{"formula": "La4Hf3ZrO14", "sg": "#166", "xc": "GGA-PBEsol", "remark": "doubtful", "direction-averaged hole mass m_h (harmonic mean) [mₑ]": 0.760}
{"formula": "Cd6ZnHgSe8", "sg": "#1", "xc": "PBE+D3(BJ)", "direction-averaged hole mass m_h (harmonic mean) [mₑ]": 0.145}